First-principles data

According to HSE06, B5PAs3Sb (R3m) (+3% biaxial strain in the (10-10) plane, other dimensions held) has a mean nearest-neighbour distance of 2.081 Å, a smallest first-neighbour distance of arsenic of 2.091 Å and a maximum distance from As to its first-shell neighbors of 2.134 Å.
At the rev-vdW-DF2 level, SiSeS (P-4m2) (on the lattice of GeSeS) shows a mean nearest-neighbour distance of 2.276 Å and an average of the 4 shortest interatomic distances from the Si site of 2.276 Å.